DFT results

EuFe₂PAs (I4mm) / SevenNet-0 (machine-learned potential) / lowest optical phonon at the zone centre (negative if imaginary) 76.25 cm⁻¹